DFT results

Crystal, Case, Theory, Remark, Result
amorphous InGaZnO4 of low density (4.75 g/cm³), "O atom (bonded to 1 Ga and 2 Zn; 3.27 Å from the defect) at an O vacancy holding one H (charge -1; as H on metal; the missing O was bonded to 1 In and 3 Zn; nearest metals Zn at 1.7 Å, In at 2.0 Å, Zn at 2.3 Å, Zn at 3.1 Å and Zn at 3.2 Å)", HSE06 on r2SCAN geometries, "such values missed their lab check; a learned potential made the glass; it may ionize in a larger cell; metals trap two of the electrons, and in HSE06 such forms are almost never as stable as charge +1", nuclear quadrupole coupling constant C_Q of ¹⁷O 4.86 MHz
amorphous SiO2 with 4.1 OH per nm², "bis(ethylbenzene)molybdenum adsorbed, 1.45 nm² cell", transition-state theory on optB88-vdW//r2SCAN+rVV10, not checked against measurements; one patch of a glass that a learned potential made; the slab has a lower form, Arrhenius activation energy for molecular desorption (250 °C) 1.31 eV; log10 of the molecular desorption rate constant in s⁻¹ at 150 °C 2.8; log10 of the molecular desorption rate constant in s⁻¹ at 250 °C 5.8; log10 of the molecular desorption rate constant in s⁻¹ at 350 °C 7.8; log10 of the molecular desorption rate constant in s⁻¹ at 450 °C 9.3